With transition-state theory on optB88-vdW//r2SCAN+rVV10, we obtain for methoxo(methyl)bis(methylcyclopentadienyl)hafnium adsorbed on a full inhibitor layer of acetylacetone (enol) (bound by Hacac + NH2* → C5H7O2* + NH3; 3.4 per nm²), less one molecule per cell, on a-Si$_3$N$_4$ with 4.3 NH$_2$/nm² and 4.3 NH/nm² (in-plane cell area 1.16 nm², pressure of the gas 10 Pa) (remark: not checked against measurements; one patch of a glass that a learned potential made; the slab has a lower form; with estimated vibrations) a log10 of the fractional coverage of physisorbed or chemisorbed intact molecules in equilibrium with the gas at 250 °C, not counting reactions of -4.2. With transition-state theory on ωB97M-V//r2SCAN+rVV10, we obtain for Mo(CO)6 adsorbed on native oxide of tungsten, modeled as amorphous WO$_3$ with 4.1 OH per nm² (in-plane cell area 1.46 nm², pressure of the gas 10 Pa) (remark: not checked against measurements; one patch of a glass that a learned potential made) a log10 of the fractional coverage of physisorbed or chemisorbed intact molecules in equilibrium with the gas at 250 °C, not counting reactions of -7.3. With transition-state theory on rev-vdW-DF2//r2SCAN+rVV10, we obtain for MoO2Cl2 adsorbed on a full inhibitor layer of pyridine (bound by pyridine → pyridine*; 0.9 per nm²) on a-Al$_2$O$_3$ with an OH site density of 7.2 sites/nm² (in-plane cell area 1.11 nm², pressure of the gas 10 Pa) (remark: not checked against measurements; one patch of a glass that a learned potential made; the slab has a lower form; with estimated vibrations) a log10 of the fractional coverage of physisorbed or chemisorbed intact molecules in equilibrium with the gas at 400 °C, not counting reactions of -3.1. Calculations on SiHCl3 adsorbed on Si$_{0.5}$Ge$_{0.5}$(100)-p(2×2) (bare surface, buckled dimers) (in-plane cell area 1.22 nm², pressure of the gas 10 Pa) with transition-state theory on HSE06-D3(BJ)//r2SCAN+rVV10 (remark: not checked against measurements; one random arrangement of the alloy) yield a log10 of the fractional coverage of physisorbed or chemisorbed intact molecules in equilibrium with the gas at 250 °C, not counting reactions of -6.2. With transition-state theory on r2SCAN+rVV10, we obtain for (2,4-dimethylpentadienyl)(ethylcyclopentadienyl)ruthenium adsorbed on a full inhibitor layer of (dimethylamino)trimethylsilane (bound by SiMe3(NMe2) + H* → SiC3H9* + C2H7N; 2.8 per nm²), less one molecule per cell, on a-SiO$_2$ with an OH site density of 4.1 sites/nm² (in-plane cell area 1.45 nm², pressure of the gas 10 Pa) (remark: not checked against measurements; one patch of a glass that a learned potential made; the slab has a lower form; with estimated vibrations) a log10 of the fractional coverage of physisorbed or chemisorbed intact molecules in equilibrium with the gas at 250 °C, not counting reactions of -8.4. Calculations on RuO4 adsorbed on a full inhibitor layer of CF3COOH (bound by CF3COOH → C2O2F3* + ½ H2; 6.1 per nm²), less one molecule per cell, on bare Cu(111) surface (in-plane cell area 1.48 nm², pressure of the gas 10 Pa) with transition-state theory on r2SCAN+rVV10 (remark: not checked against measurements; the inhibitors move aside, over an unknown barrier; with estimated vibrations) yield a log10 of the fractional coverage of physisorbed or chemisorbed intact molecules in equilibrium with the gas at 250 °C, not counting reactions of 0.0. With transition-state theory on ωB97M-V//r2SCAN+rVV10, we obtain for (2,4-dimethylpentadienyl)(ethylcyclopentadienyl)ruthenium adsorbed on a-HfO$_2$ with an OH site density of 6.7 sites/nm² (in-plane cell area 1.19 nm², pressure of the gas 10 Pa) (remark: not checked against measurements; one patch of a glass that a learned potential made) a log10 of the fractional coverage of physisorbed or chemisorbed intact molecules in equilibrium with the gas at 250 °C, not counting reactions of -0.4. Calculations on bis(tert-butylimido)bis(dimethylamido)molybdenum adsorbed on a full inhibitor layer of ethanol (bound by EtOH → C2H5O* + ½ H2; 6.7 per nm²) on bare TiN(100) surface (in-plane cell area 1.78 nm², pressure of the gas 10 Pa) with transition-state theory on r2SCAN+rVV10 (remark: not checked against measurements; with estimated vibrations) yield a log10 of the fractional coverage of physisorbed or chemisorbed intact molecules in equilibrium with the gas at 250 °C, not counting reactions of -10.5. With transition-state theory on rev-vdW-DF2//r2SCAN+rVV10, we obtain for tricarbonyl(trimethylenemethane)ruthenium adsorbed on a full inhibitor layer of aniline (bound by aniline → C6H6N* + ½ H2; 1.9 per nm²), less one molecule per cell, on bare Ru(0001) (1.57 nm² cell, gas at 10 Pa) (remark: not checked against measurements; with estimated vibrations) a log10 of the fractional coverage of physisorbed or chemisorbed intact molecules in equilibrium with the gas at 250 °C, not counting reactions of 0.0. With transition-state theory on rev-vdW-DF2//r2SCAN+rVV10, we obtain for (cyclopentadienyl)tris(dimethylamido)hafnium adsorbed on a full inhibitor layer of benzotriazole (bound by benzotriazole → C6H5N3*; 2.0 per nm²), less one molecule per cell, on bare W(110) (1.48 nm² cell, gas at 10 Pa) (remark: not checked against measurements; with estimated vibrations) a log10 of the fractional coverage of physisorbed or chemisorbed intact molecules in equilibrium with the gas at 250 °C, not counting reactions of -0.1. With transition-state theory on rev-vdW-DF2//r2SCAN+rVV10, we obtain for tricarbonyl(trimethylenemethane)ruthenium adsorbed on a full inhibitor layer of (dimethylamino)trimethylsilane (bound by SiMe3(NMe2) + H* → SiC3H9* + C2H7N; 2.5 per nm²) on amorphous Si$_2$N$_2$O substrate exposing 1.7 NH$_2$, 3.4 OH and 3.4 NH sites per square nanometer (in-plane cell area 1.18 nm², pressure of the gas 10 Pa) (remark: not checked against measurements; one patch of a glass that a learned potential made; the slab has a lower form; with estimated vibrations) a log10 of the fractional coverage of physisorbed or chemisorbed intact molecules in equilibrium with the gas at 250 °C, not counting reactions of -11.0. With transition-state theory on rev-vdW-DF2//r2SCAN+rVV10, we obtain for tricarbonyl(cycloheptatriene)molybdenum adsorbed on a full inhibitor layer of butanethiol (bound by BuSH → C4H9S* + ½ H2; 5.9 per nm²), less one molecule per cell, on bare Mo(110) (1.54 nm² cell, gas at 10 Pa) (remark: not checked against measurements; with estimated vibrations) a log10 of the fractional coverage of physisorbed or chemisorbed intact molecules in equilibrium with the gas at 250 °C, not counting reactions of -9.0. With transition-state theory on rev-vdW-DF2//r2SCAN+rVV10, we obtain for HfI4 adsorbed on hydroxylated ($\bar{1}$11) surface of monoclinic ZrO$_2$, with 4.5 bridging OH groups per nm² (in-plane cell area 1.33 nm², pressure of the gas 10 Pa) (remark: not checked against measurements; includes a rearrangement of the surface) a log10 of the fractional coverage of physisorbed or chemisorbed intact molecules in equilibrium with the gas at 250 °C, not counting reactions of 0.0. Calculations on Ge2H6 adsorbed on Ge(100)-(2×1), with one H on each dimer atom (1.28 nm² cell, gas at 10 Pa) with transition-state theory on rev-vdW-DF2//r2SCAN+rVV10 (remark: not checked against measurements) yield a log10 of the fractional coverage of physisorbed or chemisorbed intact molecules in equilibrium with the gas at 250 °C, not counting reactions of -9.3. With transition-state theory on HSE06-D3(BJ)//r2SCAN+rVV10, we obtain for tricarbonyl(trimethylenemethane)ruthenium adsorbed on a full inhibitor layer of aniline (bound by aniline + OH* → C6H6N* + H2O; 4.2 per nm²) on Cu$_2$O(100) with a bridging OH density of 5.6 nm⁻², as a model of the native oxide on Cu (in-plane cell area 1.43 nm², pressure of the gas 10 Pa) (remark: not checked against measurements; with estimated vibrations) a log10 of the fractional coverage of physisorbed or chemisorbed intact molecules in equilibrium with the gas at 250 °C, not counting reactions of -9.3. With transition-state theory on ωB97M-V//r2SCAN+rVV10, we obtain for HfCl4 adsorbed on a full inhibitor layer of acetylacetone (enol) (bound by Hacac + OH* → C5H7O2* + H2O; 3.1 per nm²) on amorphous Ta2O5 with 4.7 OH per nm² (1.27 nm² cell, gas at 10 Pa) (remark: not checked against measurements; one patch of a glass that a learned potential made; the slab has a lower form; with estimated vibrations) a log10 of the fractional coverage of physisorbed or chemisorbed intact molecules in equilibrium with the gas at 250 °C, not counting reactions of 0.0.